{"compound": "untwisted (0°) bilayer InSe under in-plane interlayer translation from AbbA BccB to AbbA CaaC", "system": "strain: +1% biaxial, stacking order: bottom → top, anions: uppercase", "method": "optB86b-vdW", "remark": "not checked against measurements", "in-plane lattice constant held at that of the equally strained single layer [Å]": 4.062, "change in the electrostatic potential discontinuity, top-side minus bottom-side vacuum [mV]": 8.9, "switchable 2D polarization (half the absolute change in out-of-plane dipole moment per unit area) [pC/m]": 0.039, "monolayer (1L) 2D stiffness C11 [N/m]": 49.5, "monolayer (1L) 2D stiffness C12 [N/m]": 12.5}
{"compound": "5-layer WSe₂ with AbA BaB AbA BaB AbA stacking", "system": "stacking listed bottom to top, anions in uppercase", "method": "rev-vdW-DF2", "remark": "not checked against measurements", "in-plane lattice parameter a constrained to the monolayer value [Å]": 3.299, "interlayer adhesion energy per interface [meV/Å²]": 23.11, "dipole potential step (upper vacuum relative to lower vacuum) [mV]": 0.0, "2D sheet polarization normal to the plane (positive toward the top) [pC/m]": 0.000}
{"compound": "a bilayer of α-In2Se3 (fourfold side up) on α-In2Se3 (fourfold side down) sliding from AbBcA BaCcB to AbBcA CbAaC stacking", "system": "under a vertical pressure of 4 GPa, sites lettered from the bottom, anions in capitals", "method": "r2SCAN+rVV10", "remark": "not checked against measurements; a layer's own planes slip at some shifts, so it may keep its form only by symmetry", "in-plane lattice parameter a constrained to the monolayer value [Å]": 4.028, "change in the electrostatic potential discontinuity, top-side minus bottom-side vacuum [mV]": -93.7, "switchable 2D polarization (half the absolute change in out-of-plane dipole moment per unit area) [pC/m]": 0.415}
{"compound": "5-layer stack of BN in Ab Bc Cb Bc Ab stacking", "system": "stacking listed bottom to top, anions in uppercase", "method": "r2SCAN+rVV10", "in-plane lattice parameter a constrained to the monolayer value [Å]": 2.498}